Simulation summary

Within DFT (r2SCAN), LuCdB (P-3m1, trigonal) is found to have a ΔH_f of -0.42 eV atom⁻¹.
In experiments on MoB (phase not stated), the formation enthalpy is -0.455 eV/atom (298 K). MoB (P-6m2, hexagonal) was studied in DFT (r2SCAN), where its ΔH_f equals 0.09 eV atom⁻¹.
K2WBr6 (I4/m) was studied in r2SCAN+U, where its cell volume per atom equals 32.2 Å³ per atom.
Pr4Mn3GeO12 (P21, monoclinic) was studied in r2SCAN+U, where its cell volume per atom equals 12.2 Å³ per atom.